Relaxed structures from a DFT study of an In vacancy near the interface of HfO2 on In-terminated InAs(001)

They can include metastable forms and reference structures, such as a clean host or a free molecule. Learned potentials proposed many of the starting structures, and made any amorphous part.

A periodic cell (As40H2Hf42In47O95, charge +3), relaxed in r2SCAN:
226
Lattice="12.2171 0 0 0 12.2171 0 -0.5656 0.4822 28.2393" pbc="T T T"
In 5.873 3.191 0.136
O 1.468 12.16 0.163
In 11.808 3.13 0.303
In 8.624 6.813 0.39
In 9.248 11.873 0.39
In 2.712 6.521 0.712
As 2.919 11.663 0.99
As 10.646 7.943 1.611
As 4.39 1.481 1.697
As 7.323 4.866 1.669
As 10.323 1.637 1.771
As 1.186 4.697 1.758
As 4.536 8.013 1.758
As 7.325 10.856 1.776
In 2.912 3.167 3.104
In 8.968 9.319 3.189
In 8.841 3.363 3.267
In 5.893 6.324 3.349
In 11.926 6.287 3.254
In 5.926 0.232 3.379
In 3.153 9.31 3.523
In 11.723 0.5 3.656
As 4.301 4.754 4.742
As 1.296 7.872 4.718
As 1.408 1.775 4.829
As 10.446 4.778 4.817
As 7.481 7.836 4.809
As 10.425 10.822 4.837
As 7.437 1.777 4.851
As 4.472 10.963 4.995
In 2.814 6.309 6.311
In 8.926 0.202 6.401
In 5.85 3.291 6.351
In 12.024 3.289 6.374
In 8.938 6.296 6.386
In 5.984 9.32 6.438
In 12.034 9.346 6.376
In 2.819 0.206 6.456
As 10.52 1.706 7.861
As 4.34 1.777 7.909
As 1.292 4.843 7.905
As 7.377 4.801 7.884
As 4.372 7.793 7.857
As 10.493 7.814 7.876
As 1.341 10.832 7.913
As 7.473 10.866 7.964
In 8.976 3.274 9.339
In 5.853 0.194 9.404
In 12 12.348 9.414
In 2.817 3.305 9.457
In 5.863 6.309 9.466
In 11.991 6.356 9.503
In 2.886 9.299 9.461
In 9.006 9.287 9.5
As 7.446 1.74 10.804
As 1.265 1.714 10.893
As 10.399 4.822 10.948
As 4.292 4.86 11.012
As 7.403 7.8 11.02
As 10.635 10.731 10.989
As 4.418 10.826 10.958
As 1.327 7.857 11.05
In 8.924 12.28 12.2
In 5.976 3.325 12.322
In 11.906 3.221 12.391
In 2.811 12.375 12.365
In 8.904 6.294 12.611
In 5.954 9.363 12.612
In 2.771 6.35 12.667
In -0.024 9.376 12.787
As 4.49 1.679 13.664
As 10.208 1.707 13.737
As 1.233 4.596 14.029
As 7.722 10.807 13.952
As 7.329 4.703 14.134
As 10.567 7.667 14.174
As 4.287 7.97 14.183
As 1.507 11.087 14.242
In 5.992 12.362 15.124
In 3.088 3.167 15.239
In 11.801 0.443 15.317
In 8.511 2.735 15.512
In 11.511 5.545 15.52
In 5.576 6.102 15.499
In 9.41 9.43 15.742
In 3.232 9.737 15.955
O 10.064 4.142 16.145
O 3.91 4.903 16.087
O 11.06 10.808 16.05
O 5.145 10.825 16.243
O 6.673 1.707 16.453
O 2.744 1.718 16.628
O -0.145 2.008 16.797
H 8.189 9.339 16.955
O 9.414 1.699 17.2
O 1.573 9.264 17.315
O 10.882 8.366 17.583
O 11.784 5.366 17.701
O 5.612 6.335 17.661
O 8.432 6.544 17.655
Hf -0.263 10.123 17.735
Hf 10.705 3.227 17.837
O 4.131 9.056 17.832
Hf 1.459 1.703 18.028
Hf 3.874 5.283 18.096
Hf 5.679 10.368 18.191
Hf 5.832 1.813 18.282
O 4.689 3.358 18.345
O 0.793 11.947 18.287
Hf 10.239 6.72 18.498
O 7.526 11.403 18.543
O 4.899 12.286 18.526
O 2.275 3.911 18.582
O 10.116 10.906 18.64
O 2.301 6.538 18.726
Hf 9.073 0.503 18.807
Hf 7.078 6.812 18.99
O 6.913 8.883 19.01
Hf 2.578 8.679 19.087
O 0.101 3.092 19.224
O 9.739 4.595 19.171
O 7.542 2.031 19.285
Hf 0.767 5.165 19.448
O 2.569 1.27 19.706
O 10.02 2.123 19.663
O 0.467 9.625 19.67
Hf 8.636 9.963 19.724
O 2.904 10.583 19.796
O 9.02 7.764 19.884
O 11.763 6.868 19.964
O 4.351 5.11 20.088
O 7.228 5.081 20.1
O 4.34 7.911 20.221
Hf 3.448 3.221 20.269
Hf 8.47 3.494 20.333
O 5.343 10.451 20.269
Hf 1.23 11.532 20.385
O 5.025 1.896 20.462
Hf 4.234 12.119 20.486
O 11.711 12.529 20.566
O 8.962 11.847 20.785
O 2.13 4.916 21.025
Hf 11.539 2.373 21.109
O 1.833 7.863 21.134
Hf -0.061 8.421 21.241
O 10.217 9.532 21.236
O -0.29 4.55 21.408
Hf 3.442 6.52 21.434
O 6.872 7.315 21.501
Hf 5.603 8.912 21.528
O 7.673 9.756 21.731
O 1.232 2.534 21.851
O 2.632 12.191 21.869
O 5.816 12.337 21.916
O 9.735 3.225 22.012
O 6.965 3.286 22.036
Hf 8.872 7.955 22.009
O 8.857 5.847 22.082
Hf 10.569 11.51 22.061
O 0.409 10.468 22.15
O 3.716 2.911 22.333
Hf 6.872 5.31 22.276
O 4.977 5.627 22.538
Hf 5.508 1.967 22.586
O 10.855 7.409 22.616
O 11.223 1.149 22.728
Hf 10.551 5.082 22.796
O 4.213 8.085 22.822
Hf 1.397 4.484 22.913
Hf 7.183 11.403 23.14
Hf 2.291 1.466 23.257
O 5.612 10.117 23.301
O 2.72 5.888 23.371
O 9.06 12.27 23.488
O 0.065 5.672 23.88
Hf 9.907 1.926 24.023
O 8.682 8.063 24.017
O 10.838 10.584 23.97
O 4.073 1.032 24.13
O 6.688 1.062 24.085
O 11.171 3.494 24.128
O 6.831 5.374 24.34
Hf 0.718 10.558 24.312
O 1.831 3.182 24.367
Hf 4.543 6.14 24.45
O 1.034 12.624 24.465
Hf 4.258 9.271 24.584
O 9.834 5.679 24.68
Hf 10.655 7.734 24.742
O 0.416 8.539 24.658
O 2.73 10.569 24.738
O 8.432 3.028 24.891
O 7.836 10.503 24.974
O 5.776 7.843 25.106
O 3.225 7.639 25.296
O 4.156 4.522 25.451
O 10.716 0.942 25.571
Hf 9.699 11.246 25.592
Hf 11.592 4.728 25.724
Hf 7.507 8.568 25.69
Hf 8.2 4.895 25.812
Hf 7.016 1.833 25.909
Hf 1.37 7.29 26.038
Hf 3.912 12.334 25.98
O 9.943 9.125 26.084
O 4.985 10.488 26.147
O 1.337 5.245 26.227
O 0.042 10.99 26.226
Hf 2.575 3.64 26.318
O 11.538 6.762 26.251
Hf 0.44 0.872 26.413
O 2.447 1.494 26.43
O 8.245 0.523 26.599
O 8.143 6.768 26.59
O 5.292 1.278 26.734
O 0.169 2.952 26.831
O 6.894 3.66 26.925
O 10.01 4.416 27.002
H 2.874 6.694 27.384
O 0.974 8.421 27.666
O 7.025 8.906 27.658
In 11.391 9.545 27.703
O 10.077 11.21 27.667
O 3.379 11.523 27.944
O 3.359 4.14 28.032
In 5.299 10.064 28.198

A periodic cell (As40H2Hf42In47O95, net moment 1 μB), relaxed in r2SCAN:
226
Lattice="12.2171 0 0 0 12.2171 0 -0.5656 0.4822 28.2393" pbc="T T T"
In 5.81 9.521 0.015
O 1.492 12.208 0.118
In 11.802 3.073 0.338
In 5.934 3.236 0.264
In 8.63 6.834 0.436
In 9.304 11.979 0.443
In 2.704 6.634 0.8
As 2.97 11.725 0.93
As 4.41 1.532 1.726
As 1.191 4.711 1.742
As 10.657 7.961 1.65
As 7.335 10.884 1.74
As 7.368 4.902 1.752
As 10.618 1.456 1.943
As 4.333 8.262 1.927
In 2.861 3.155 3.176
In 8.945 3.223 3.24
In 8.976 9.381 3.223
In 11.941 6.276 3.293
In 5.798 6.442 3.315
In 2.419 9.859 3.295
In 5.875 0.166 3.398
In 0.184 11.971 3.394
As 4.297 4.786 4.732
As 1.292 7.846 4.739
As 1.335 1.718 4.801
As 7.414 1.75 4.82
As 10.419 4.758 4.807
As 7.456 7.864 4.79
As 10.439 10.876 4.833
As 4.319 10.888 4.893
In 12.011 3.246 6.316
In 5.85 3.3 6.309
In 2.787 6.31 6.307
In 8.911 6.302 6.347
In 11.957 9.295 6.333
In 8.929 0.201 6.362
In 2.861 0.263 6.397
In 5.89 9.344 6.354
As 1.329 10.838 7.828
As 10.502 1.706 7.853
As 4.356 1.798 7.911
As 1.267 4.811 7.886
As 7.367 4.804 7.869
As 4.355 7.795 7.851
As 10.453 7.79 7.892
As 7.423 10.864 7.903
In 8.97 3.279 9.318
In 5.855 0.191 9.376
In 2.801 3.304 9.434
In 5.848 6.313 9.443
In 2.844 9.324 9.403
In 12.006 12.327 9.356
In 11.987 6.336 9.477
In 8.951 9.3 9.452
As 7.44 1.745 10.794
As 1.255 1.697 10.877
As 10.394 4.817 10.949
As 10.618 10.723 10.947
As 4.398 10.827 10.933
As 4.285 4.854 11.004
As 7.392 7.793 11.015
As 1.319 7.859 11.027
In 8.95 12.302 12.16
In 5.979 3.332 12.312
In 11.908 3.213 12.375
In 2.804 12.371 12.351
In 8.904 6.296 12.602
In 2.77 6.358 12.64
In 5.923 9.352 12.577
In -0.039 9.379 12.747
As 4.481 1.686 13.658
As 10.221 1.699 13.746
As 7.694 10.837 13.898
As 1.218 4.613 14.025
As 7.331 4.699 14.143
As 10.557 7.683 14.176
As 4.282 7.967 14.19
As 1.514 11.072 14.24
In 5.982 12.374 15.121
In 3.068 3.172 15.223
In 11.831 0.436 15.307
In 8.514 2.726 15.507
In 11.491 5.556 15.522
In 5.577 6.099 15.497
In 9.356 9.513 15.639
In 3.242 9.744 15.952
O 3.911 4.894 16.096
O 11.05 10.813 16.057
O 10.058 4.14 16.161
O 5.176 10.826 16.257
O 6.671 1.693 16.473
O 2.739 1.725 16.626
O -0.145 2.007 16.807
H 8.247 9.348 16.953
O 9.416 1.696 17.213
O 1.579 9.26 17.327
O 10.92 8.347 17.624
O 11.787 5.362 17.715
O 5.618 6.328 17.676
O 8.437 6.537 17.678
Hf -0.273 10.105 17.73
Hf 10.708 3.223 17.841
O 4.14 9.059 17.839
Hf 1.462 1.7 18.032
Hf 3.88 5.273 18.098
Hf 5.689 10.366 18.199
Hf 5.839 1.805 18.297
O 0.802 11.945 18.294
O 4.696 3.349 18.351
Hf 10.246 6.717 18.52
O 4.903 12.279 18.539
O 2.279 3.908 18.585
O 10.126 10.901 18.647
O 7.535 11.402 18.556
O 2.311 6.536 18.727
Hf 9.083 0.498 18.817
Hf 7.08 6.81 19.007
O 6.928 8.883 19.014
Hf 2.584 8.678 19.087
O 0.107 3.089 19.23
O 9.747 4.588 19.187
O 7.549 2.027 19.3
Hf 0.771 5.16 19.453
O 2.585 1.269 19.702
O 10.028 2.118 19.676
O 0.472 9.625 19.677
Hf 8.65 9.959 19.738
O 2.914 10.578 19.802
O 9.03 7.767 19.901
O 11.773 6.86 19.988
O 4.358 5.101 20.09
O 7.242 5.083 20.115
O 4.365 7.907 20.223
Hf 3.45 3.214 20.278
Hf 8.476 3.491 20.347
O 5.354 10.447 20.281
Hf 1.234 11.525 20.384
O 5.03 1.889 20.474
Hf 4.243 12.113 20.5
O 11.727 12.531 20.578
O 8.984 11.845 20.782
O 2.138 4.921 21.02
Hf 11.547 2.376 21.119
O 1.85 7.869 21.13
O 10.23 9.532 21.244
Hf -0.047 8.425 21.258
O -0.28 4.542 21.419
Hf 3.459 6.518 21.431
O 6.892 7.319 21.522
Hf 5.618 8.911 21.545
O 7.687 9.763 21.745
O 1.253 2.53 21.836
O 2.637 12.19 21.863
O 5.831 12.335 21.926
O 9.741 3.231 22.019
O 6.974 3.288 22.048
Hf 8.89 7.964 22.036
O 8.879 5.856 22.093
Hf 10.58 11.512 22.078
O 0.414 10.461 22.158
O 3.727 2.928 22.334
Hf 6.9 5.309 22.31
O 5.002 5.634 22.528
Hf 5.512 1.963 22.601
O 10.875 7.421 22.64
O 11.227 1.159 22.733
Hf 10.566 5.082 22.821
O 4.225 8.081 22.823
Hf 1.416 4.484 22.912
Hf 7.188 11.408 23.18
Hf 2.298 1.465 23.264
O 5.617 10.115 23.311
O 2.737 5.892 23.354
O 9.066 12.277 23.47
O 0.084 5.656 23.883
Hf 9.902 1.927 24.035
O 8.695 8.072 24.034
O 10.838 10.585 23.98
O 4.092 1.027 24.092
O 6.705 1.069 24.097
O 11.169 3.492 24.142
Hf 0.712 10.55 24.339
O 1.83 3.176 24.355
O 6.851 5.377 24.353
Hf 4.56 6.138 24.444
O 1.038 12.613 24.443
Hf 4.266 9.26 24.603
O 9.856 5.687 24.696
O 0.429 8.531 24.68
O 2.735 10.555 24.729
Hf 10.667 7.74 24.78
O 8.437 3.046 24.88
O 7.85 10.512 24.996
O 5.796 7.832 25.1
O 3.24 7.621 25.309
O 4.177 4.492 25.381
O 10.728 0.949 25.569
Hf 9.716 11.256 25.641
Hf 11.621 4.718 25.744
Hf 7.509 8.572 25.726
Hf 7.032 1.854 25.934
Hf 8.228 4.898 25.855
Hf 3.944 12.309 25.966
Hf 1.388 7.291 26.088
O 9.958 9.126 26.11
O 5 10.454 26.146
O 1.374 5.242 26.219
O 0.026 11.008 26.228
Hf 2.621 3.64 26.315
O 11.563 6.747 26.269
Hf 0.465 0.896 26.401
O 2.477 1.498 26.374
O 8.28 0.557 26.608
O 8.167 6.777 26.606
O 5.316 1.248 26.704
O 0.187 2.957 26.819
O 6.924 3.669 26.946
O 10.024 4.395 27.006
H 2.838 6.708 27.462
O 0.974 8.459 27.666
O 6.997 8.888 27.667
O 10.056 11.217 27.684
In 11.387 9.572 27.783
O 3.376 11.546 27.86
O 3.446 4.148 27.977

A periodic cell (As40H2Hf42In47O95, charge -1), relaxed in r2SCAN:
226
Lattice="12.2171 0 0 0 12.2171 0 -0.5656 0.4822 28.2393" pbc="T T T"
O 0.754 0.232 0.132
In 5.905 3.083 0.27
In 11.867 3.096 0.352
In 8.614 6.798 0.441
In 9.214 11.954 0.439
In 2.743 6.751 0.844
As 0.888 11.137 1.356
As 7.235 4.921 1.724
As 10.628 7.865 1.682
In 3.485 11.298 1.662
As 10.31 1.695 1.831
As 1.244 4.755 1.773
As 7.33 10.874 1.831
As 4.414 8.384 1.927
As 4.609 1.505 2.024
In 2.919 3.194 3.178
In 9.01 9.363 3.213
In 8.841 3.424 3.268
In 5.777 6.527 3.31
In 11.942 0.229 3.384
In 12.053 6.346 3.406
In 6.109 0.202 3.695
As 1.501 8.058 4.546
As 4.274 10.796 4.671
As 1.357 1.745 4.8
As 4.307 4.845 4.767
As 10.459 4.802 4.834
As 7.48 7.878 4.816
As 10.47 10.854 4.868
As 7.583 1.869 5.005
In 2.719 6.428 6.215
In -0.097 9.261 6.244
In 2.924 0.157 6.268
In 5.844 3.35 6.347
In 12.039 3.268 6.329
In 5.857 9.409 6.269
In 9.029 0.189 6.447
In 8.944 6.33 6.368
As 4.367 7.821 7.818
As 1.372 10.851 7.825
As 10.576 1.723 7.918
As 4.325 1.772 7.858
As 7.391 4.837 7.902
As 1.3 4.86 7.87
As 10.515 7.849 7.859
As 7.426 10.862 7.898
In 5.856 0.209 9.342
In 8.985 3.289 9.324
In 2.814 3.312 9.392
In 5.852 6.357 9.426
In 2.884 9.335 9.384
In 8.981 9.309 9.428
In -0.142 12.327 9.377
In 11.996 6.356 9.453
As 7.445 1.745 10.789
As 1.296 1.718 10.895
As 10.416 4.829 10.95
As 4.425 10.838 10.935
As 4.3 4.862 10.983
As 7.416 7.811 11.012
As 1.345 7.866 11.018
As 10.641 10.731 10.951
In 8.952 12.297 12.16
In 5.979 3.332 12.302
In 11.923 3.218 12.375
In 2.835 12.376 12.356
In 8.915 6.298 12.593
In 2.784 6.352 12.627
In 5.952 9.367 12.578
In -0.023 9.368 12.735
As 4.501 1.687 13.675
As 10.23 1.697 13.741
As 7.721 10.833 13.921
As 1.236 4.609 14.03
As 7.337 4.697 14.135
As 10.576 7.669 14.171
As 4.303 7.958 14.179
As 1.523 11.067 14.227
In 5.992 12.36 15.133
In 3.074 3.161 15.243
In 11.829 0.418 15.308
In 8.522 2.723 15.508
In 11.508 5.545 15.531
In 5.583 6.089 15.508
In 9.387 9.471 15.671
In 3.238 9.716 15.953
O 3.916 4.89 16.096
O 11.071 10.788 16.05
O 10.073 4.126 16.153
O 5.157 10.811 16.248
O 6.68 1.69 16.47
O 2.725 1.701 16.624
O -0.147 1.975 16.806
H 8.222 9.299 16.932
O 9.413 1.689 17.204
O 1.582 9.237 17.318
O 10.914 8.323 17.607
O 11.789 5.34 17.713
O 5.622 6.311 17.675
O 8.437 6.509 17.68
Hf -0.264 10.087 17.74
Hf 10.71 3.204 17.846
O 4.14 9.033 17.828
Hf 1.456 1.666 18.042
Hf 3.877 5.26 18.108
Hf 5.685 10.346 18.2
Hf 5.841 1.791 18.302
O 4.699 3.334 18.34
O 0.801 11.914 18.296
Hf 10.246 6.696 18.524
O 7.535 11.378 18.533
O 4.906 12.265 18.529
O 2.282 3.891 18.584
O 10.123 10.869 18.624
O 2.302 6.515 18.719
Hf 9.085 0.472 18.81
Hf 7.085 6.785 19.019
O 6.923 8.862 19.01
Hf 2.586 8.651 19.094
O 0.112 3.06 19.223
O 9.747 4.564 19.181
O 7.552 1.999 19.301
Hf 0.77 5.134 19.464
O 2.591 1.255 19.705
O 10.031 2.094 19.667
O 0.476 9.587 19.678
Hf 8.646 9.935 19.739
O 2.912 10.56 19.785
O 9.024 7.743 19.893
O 11.767 6.833 19.991
O 4.36 5.084 20.089
O 7.239 5.054 20.112
O 4.352 7.883 20.21
Hf 3.453 3.19 20.281
Hf 8.47 3.471 20.349
O 5.351 10.43 20.269
Hf 1.232 11.48 20.416
O 5.031 1.872 20.471
Hf 4.239 12.097 20.497
O 11.738 12.5 20.578
O 8.997 11.819 20.747
O 2.138 4.89 21.019
Hf 11.549 2.346 21.126
O 1.848 7.837 21.128
O 10.231 9.503 21.233
Hf -0.047 8.399 21.28
O -0.281 4.502 21.413
Hf 3.461 6.492 21.446
O 6.889 7.29 21.515
Hf 5.615 8.882 21.533
O 7.686 9.744 21.731
O 1.242 2.479 21.859
O 2.647 12.147 21.865
O 5.801 12.316 21.935
O 9.725 3.212 22.012
Hf 8.89 7.938 22.042
O 6.959 3.262 22.06
O 8.879 5.833 22.086
Hf 10.569 11.483 22.085
O 0.413 10.42 22.164
O 3.71 2.912 22.331
Hf 6.901 5.28 22.346
O 5.002 5.607 22.543
Hf 5.484 1.935 22.629
O 10.877 7.4 22.648
O 11.183 1.136 22.719
Hf 10.568 5.061 22.827
O 4.215 8.054 22.805
Hf 1.432 4.423 22.915
Hf 7.156 11.386 23.201
Hf 2.305 1.402 23.305
O 5.599 10.075 23.272
O 2.737 5.851 23.354
O 9.035 12.244 23.416
O 0.096 5.595 23.865
Hf 9.833 1.911 23.998
O 8.679 8.051 24.026
O 10.821 10.555 23.984
O 4.084 1.024 24.138
O 6.701 1.045 24.1
O 11.122 3.459 24.144
O 1.828 3.121 24.374
O 6.846 5.344 24.372
Hf 0.694 10.536 24.385
O 0.976 12.58 24.398
Hf 4.539 6.104 24.47
Hf 4.259 9.248 24.6
O 9.851 5.679 24.692
O 0.426 8.505 24.69
Hf 10.66 7.753 24.812
O 2.713 10.535 24.811
O 8.398 3.033 24.883
O 7.837 10.487 24.979
O 5.779 7.801 25.098
O 3.23 7.603 25.308
O 4.137 4.478 25.431
O 10.646 0.936 25.54
Hf 11.621 4.71 25.731
Hf 7.497 8.549 25.717
Hf 9.681 11.215 25.661
Hf 6.987 1.853 25.939
Hf 8.246 4.871 25.888
O 5.096 10.427 26.049
Hf 1.386 7.274 26.12
O 9.939 9.109 26.119
Hf 3.916 12.242 26.142
O 1.384 5.227 26.224
O 11.566 6.723 26.262
O -0.008 11.02 26.252
Hf 0.351 0.914 26.392
Hf 2.573 3.578 26.352
O 2.382 1.386 26.455
O 8.204 0.533 26.606
O 8.145 6.754 26.609
O 5.255 1.335 26.736
O 0.193 3.003 26.789
O 6.934 3.651 26.989
O 10.028 4.388 27.002
H 2.834 6.684 27.511
O 0.957 8.433 27.681
O 7.065 8.899 27.661
O 9.921 11.162 27.681
O 3.411 3.984 28.025
In 11.433 9.667 27.96
O 3.654 11.431 27.969
In 5.287 9.946 28.21

A periodic cell (As40H2Hf42In47O95, charge -2, net moment 1 μB), relaxed in r2SCAN:
226
Lattice="12.2171 0 0 0 12.2171 0 -0.5656 0.4822 28.2393" pbc="T T T"
O 1.13 0.035 0.21
In 5.885 3.081 0.349
In 11.834 3.128 0.354
In 8.579 6.817 0.415
In 9.219 11.952 0.417
In 2.756 6.546 0.749
As 0.979 10.959 1.441
As 4.355 1.336 1.623
As 10.606 7.88 1.637
As 7.309 4.9 1.709
As 10.332 1.667 1.818
As 1.25 4.688 1.798
As 4.541 8.056 1.817
As 7.352 10.85 1.811
In 2.945 9.797 2.99
In 3.053 3.087 3.069
In 9.014 9.349 3.215
In 11.98 0.188 3.319
In 5.953 0.318 3.346
In 8.871 3.399 3.261
In 11.999 6.324 3.287
In 5.87 6.371 3.376
As 1.396 8.027 4.572
As 1.369 1.756 4.726
As 4.289 4.784 4.759
As 10.478 4.807 4.817
As 7.489 7.866 4.82
As 10.45 10.887 4.832
As 7.472 1.824 4.865
As 4.435 10.963 4.852
In 2.789 6.418 6.21
In 2.833 0.231 6.316
In 5.854 3.321 6.329
In 12.068 3.262 6.289
In 12.056 9.345 6.269
In 5.923 9.377 6.341
In 8.96 0.23 6.364
In 8.959 6.324 6.365
As 10.549 1.735 7.845
As 1.306 4.878 7.827
As 4.37 7.828 7.83
As 10.522 7.848 7.849
As 1.359 10.857 7.842
As 4.332 1.776 7.862
As 7.395 4.824 7.876
As 7.45 10.895 7.9
In 8.997 3.291 9.314
In 5.853 0.21 9.354
In 2.821 3.335 9.378
In 5.864 6.339 9.427
In 12.012 6.359 9.445
In 2.876 9.336 9.409
In 8.991 9.326 9.424
In -0.186 12.357 9.361
As 7.447 1.757 10.779
As 1.286 1.737 10.862
As 10.421 4.84 10.934
As 10.637 10.747 10.942
As 4.418 10.848 10.939
As 4.302 4.865 10.98
As 7.417 7.824 10.992
As 1.336 7.869 11.024
In 8.954 12.314 12.159
In 5.991 3.349 12.307
In 11.922 3.228 12.372
In 2.814 12.395 12.351
In 8.907 6.305 12.589
In 2.789 6.361 12.637
In 5.945 9.365 12.579
In -0.027 9.392 12.745
As 4.497 1.7 13.662
As 10.228 1.713 13.742
As 7.718 10.842 13.906
As 1.228 4.621 14.03
As 7.34 4.708 14.146
As 10.572 7.68 14.166
As 4.296 7.975 14.19
As 1.521 11.087 14.238
In 5.995 12.375 15.128
In 3.07 3.17 15.238
In 11.83 0.441 15.314
In 8.508 2.716 15.516
In 11.486 5.546 15.536
In 5.582 6.102 15.514
In 9.383 9.49 15.662
In 3.239 9.748 15.957
O 3.907 4.899 16.096
O 11.059 10.812 16.06
O 10.047 4.132 16.167
O 5.184 10.826 16.253
O 6.66 1.688 16.487
O 2.712 1.714 16.623
O -0.158 2.005 16.813
H 8.222 9.326 16.929
O 9.408 1.687 17.219
O 1.566 9.256 17.328
O 10.902 8.341 17.614
O 11.771 5.353 17.722
O 5.607 6.324 17.687
O 8.424 6.529 17.69
Hf -0.277 10.105 17.749
O 4.128 9.064 17.832
Hf 10.691 3.217 17.86
Hf 1.444 1.69 18.044
Hf 3.864 5.269 18.106
Hf 5.683 10.365 18.203
Hf 5.827 1.8 18.315
O 4.685 3.342 18.34
O 0.784 11.937 18.302
Hf 10.234 6.714 18.532
O 4.888 12.275 18.538
O 2.263 3.901 18.58
O 10.115 10.887 18.644
O 7.527 11.392 18.555
O 2.291 6.528 18.718
Hf 9.077 0.484 18.831
Hf 7.07 6.798 19.029
O 6.915 8.877 19.022
Hf 2.572 8.67 19.093
O 0.095 3.076 19.236
O 9.735 4.58 19.193
O 7.539 2.009 19.314
Hf 0.753 5.148 19.466
O 2.569 1.262 19.709
O 10.018 2.109 19.682
O 0.457 9.61 19.687
Hf 8.638 9.946 19.756
O 2.896 10.572 19.8
O 9.021 7.762 19.905
O 11.757 6.851 19.998
O 4.346 5.091 20.087
O 7.231 5.066 20.114
O 4.349 7.89 20.193
Hf 3.432 3.204 20.288
O 5.338 10.445 20.272
Hf 8.459 3.479 20.366
Hf 1.222 11.508 20.42
O 5.006 1.882 20.478
Hf 4.225 12.109 20.51
O 11.72 12.517 20.592
O 8.986 11.835 20.776
O 2.122 4.914 21.012
Hf 11.536 2.363 21.144
O 1.839 7.859 21.122
Hf -0.058 8.417 21.287
O 10.227 9.519 21.252
O -0.29 4.521 21.423
Hf 3.45 6.511 21.431
O 6.887 7.301 21.506
Hf 5.615 8.895 21.52
O 7.685 9.752 21.728
O 1.235 2.496 21.863
O 2.631 12.17 21.875
O 5.802 12.331 21.932
O 9.725 3.228 22.021
O 6.952 3.28 22.055
O 8.87 5.847 22.096
Hf 8.88 7.952 22.058
Hf 10.569 11.5 22.102
O 0.412 10.439 22.171
O 3.693 2.966 22.324
Hf 6.893 5.29 22.34
O 4.997 5.636 22.528
Hf 5.461 1.947 22.637
O 11.191 1.15 22.743
O 10.864 7.414 22.66
Hf 10.554 5.067 22.839
O 4.2 8.081 22.776
Hf 1.422 4.439 22.91
Hf 7.159 11.414 23.202
Hf 2.3 1.428 23.33
O 2.725 5.873 23.342
O 5.617 10.081 23.26
O 9.051 12.254 23.453
O 0.088 5.606 23.876
O 8.658 8.071 24.044
O 10.836 10.57 23.997
O 4.101 1.08 24.077
O 6.714 1.067 24.089
Hf 9.87 1.896 24.073
O 11.131 3.465 24.151
O 1.807 3.15 24.379
O 6.837 5.327 24.366
Hf 0.704 10.545 24.39
Hf 4.524 6.1 24.451
O 0.999 12.584 24.451
Hf 4.264 9.249 24.577
O 9.838 5.678 24.701
O 0.41 8.51 24.684
Hf 10.635 7.753 24.825
O 2.73 10.541 24.818
O 8.421 3.04 24.902
O 7.85 10.502 24.978
O 5.769 7.771 25.051
O 3.223 7.605 25.28
O 4.146 4.447 25.375
O 10.702 0.921 25.594
Hf 11.616 4.697 25.739
Hf 7.425 8.591 25.72
Hf 9.697 11.216 25.667
Hf 6.973 1.854 25.945
Hf 8.214 4.878 25.887
O 5.175 10.363 26
Hf 1.376 7.262 26.078
O 9.957 9.123 26.139
O 1.371 5.21 26.223
Hf 3.896 12.169 26.196
Hf 2.607 3.589 26.345
O 11.556 6.715 26.259
O 0.022 10.989 26.267
O 2.425 1.43 26.424
Hf 0.431 0.874 26.486
O 8.228 0.547 26.591
O 8.115 6.782 26.587
O 5.287 1.247 26.727
O 0.173 2.963 26.841
O 6.91 3.655 26.989
O 10.019 4.409 27.016
H 2.878 6.665 27.402
O 0.977 8.368 27.681
O 6.975 8.888 27.675
O 9.963 11.183 27.691
In 11.472 9.66 27.939
O 3.617 11.353 27.903
O 3.443 4.144 27.983
In 5.243 10.071 28.233
